Calculated properties

formula & system & functional & remark & solution energy (taking up hexagonal La2O3 and HF and giving off monoclinic HfO2 and H2O) [eV per La] \\
\hline
slab model of the orthorhombic Pca21 HfO$_{2}$ (001) surface (free-standing, 6 cation layers) & polar axis c, 1×2 cell, with 2 × (OH⁻ added on the positive face and H⁺ added on the negative face), doped with 1 La for Hf and 1 F for O per 52 Å² cell, dopants in the middle layers & PBEsol on r²SCAN+rVV10 geometries & not checked against measurements & -0.906 \\